DFT results

OH-terminated amorphous TiO₂ (4.1 OH nm⁻²), reaction C2H3O2* + H2 → AcOH + H* at a full inhibitor layer of acetic acid (bound by AcOH + OH* → C2H3O2* + H2O; 4.1 per nm²), slab cell with a surface area of 1.46 nm² by r2SCAN+rVV10 (remark: one patch of a glass that a learned potential made) -> product-state length of the newly formed H–Ti bond 1.71 angstrom